* ZrTeS2 [P21/m], at 300 K: r2SCAN+rVV10 median phonon group velocity (heat-carrying modes, κ_max direction) 2.1 km/s, median phonon scattering time for heat-carrying modes in the direction of best heat conduction 21 ps
* Cu2MgGeTe4 [No. 121], calculated at 300 K: r2SCAN+rVV10 intragrain lattice thermal conductivity along a for a grain size of 100 nm 3.3 W/(m·K), lattice thermal conductivity along the b axis within a single 100 nm grain 3.3 W/(m·K), lattice contribution to the thermal conductivity along c within one grain of size 100 nm 2.4 W/(m·K)
* anti-K2NiF4-type Ba4Bi2O, hole-type charge carriers: r2SCAN + spin-orbit coupling (remark: The undoped crystal's own electrons and holes change the coefficient by 10 μV/K or more up to 10¹⁸ per cm³ at 600 K and up to 10¹⁹ at 900 K, and the second set's often at heavier doping and lower temperature too. Those values hang on the gap, and on giving electrons and holes the same relaxation time. r2SCAN usually makes a gap too narrow. HSE06 gives these bands a gap of 0.48 eV) peak relaxation-time-normalized power factor at room temperature 4.0 ×10¹⁰ W/(m K² s), peak relaxation-time-normalized power factor at 600 K 8.5 ×10¹⁰ W/(m K² s), peak relaxation-time-normalized power factor at 900 K 13 ×10¹⁰ W/(m K² s)
* Tb2Au2In [No. 127]: DFT-r2SCAN total e–ph coupling constant 0.59, share of the total EPC constant due to the three lowest-frequency phonon branches 31 %, SC transition temperature with 4f magnetism ignored 1.0 K, superconducting transition temperature from an anisotropic calculation without 4f moments 1.3 K, McMillan T_c neglecting 4f magnetic moments 1.2 K, T_c (Allen-Dynes, no 4f moments) 1.2 K
* Ag2HgGeTe4 [No. 82]: r2SCAN+rVV10 density of states at the Fermi level with spin-orbit coupling 0.008 per eV per atom
* Cs3Ba2USe6 [No. 12]: r2SCAN+rVV10 c_V(298 K) 0.211 J/(g K)
* CdI2-type nickel dioxide: DFT-HSE06 high-frequency dielectric constant 8.97, real part of the refractive index 3.00, double refraction 1.568, normal-incidence reflectance below the band gap 0.249, optical polarizability 5.01 Å³ per formula unit
* Mo2N [Pmmn]: DFT-r2SCAN ħω_ph at 50% of cumulative ρ(77 K) 22 meV
* WMoS4 [P-6m2]: r2SCAN and r2SCAN+rVV10 (remark: signs depend on the cell's orientation) electro-optic tensor element r22 0.18 pm/V
* Ta2Se [No. 129]: PBEsol + spin-orbit coupling resistivity temperature coefficient α at room temperature 0.35 % per K, specific electrical resistance at 77 K 25 μΩ cm, electrical resistivity ρ at room temperature of a 8 nm wire oriented along the most favourable of the three axes 160 μΩ cm, current-weighted electron mean free path at room temperature 3.3 nm, Drude relaxation time at room temperature 6.9 fs, electron thermal conductivity k_e at room temperature (WF law) 5.3 W/(m·K)
* BiRhTeO6 [P-31c]: r2SCAN + spin-orbit coupling (remark: The undoped crystal's own electrons and holes change the coefficient by 10 μV/K or more up to 10¹⁸ per cm³ at 900 K, and the second set's often at heavier doping and lower temperature too. Those values hang on the gap, and on giving electrons and holes the same relaxation time. r2SCAN usually makes a gap too narrow. HSE06 gives these bands a gap of 2.36 eV) Seebeck coefficient along a at zero doping and T = 600 K -561 μV/K, Seebeck coefficient along a at zero doping and T = 900 K -394 μV/K, S_c (undoped, 600 K) -541 μV/K, S_c (undoped, 900 K) -469 μV/K
* SrO3 [Aea2], at 300 K: DFT-r2SCAN frequency at 50% cumulative lattice thermal conductivity for 100 nm grains 65 cm^-1, frequency at 90% cumulative lattice thermal conductivity for 100 nm grains 150 cm^-1